DFT results

Formula & Space group & Theory & Largest atomic magnetic moment [μB] & net magnetization [T] & Ferromagnetic stabilization energy relative to the lowest competing magnetic order [meV per magnetic atom] \\
\hline
monoclinic NaBeCrF$_5$ & C2/c & r²SCAN+U & 3.07 & 0.00 & -1 \\